At the BLYP level, A15-type V3Ge shows a formation energy per atom of -0.2 eV/atom. In experiments on it, the formation enthalpy is -0.3659 eV/atom (cubic, 298 K). According to rVV10, N1 Na1 O2 (space group Imm2, orthorhombic) has a formation energy per atom of -1.0 eV/atom. As measured, it has a formation enthalpy of -359 kJ/mol, or -0.9302 eV/atom (orthorhombic, 298 K). At the r2SCAN+D3 level, B3 K1 O5 (space group P2_1/c, monoclinic) shows a formation energy per atom of -2.6 eV/atom. As measured, K2B6O10 (phase not stated) has a formation enthalpy of -1107.4 kcal/mol (polycrystal, 298 K, solution calorimetry). According to RPBE, Na1 P2 S6 Sm1 (space group P2_1/c, monoclinic) has a formation energy per atom of -0.9 eV/atom. At the DFT-PBE level, fluorite-type CoSi2 shows a formation energy per atom of -0.5 eV/atom. Experiment gives it a formation enthalpy of -23.6 kcal/mol (CaF2 type, 298 K). According to revTPSS, In2 S5 Zn2 (space group R3m, rhombohedral) has a formation energy per atom of -0.6 eV/atom. At the vdW-DF3-opt2 level, Tl-2212 (Tl2Ba2CaCu2O8) shows a formation energy per atom of -1.7 eV/atom. At the revPBE level, orthorhombic LaScO3 (space group Pnma, orthorhombic) shows a formation energy per atom of -3.3 eV/atom. At the r2SCAN+rVV10 level, MAX-phase Ti2GeC shows a formation energy per atom of -0.9 eV/atom. At the revTPSS level, PrPt (space group Pnma) shows a formation energy per atom of -1.0 eV/atom. Experimentally, PrPt (Cmcm) has a formation enthalpy of -206.9 kJ/mol (298 K, high temperature calorimetry). According to LAK, CsCl-type LuPd (space group Pm-3m, cubic) has a formation energy per atom of -0.8 eV/atom. At the rev-vdW-DF2 level, galenobismutite (PbBi2S4) shows a formation energy per atom of -0.5 eV/atom.